## CH₃ adsorbed on Al/Co-terminated CoAl(110) precovered with 7.7 CH₃ per nm², cell cross-section 0.91 nm^2
rev-vdW-DF2 results
remark: the program warned about an electronic state
shortest bond from adsorbate C to surface Co: 2.08 Å
shortest bond from adsorbate C to surface Al: 2.45 Å
longest C-H bond length within the adsorbate: 1.11 Å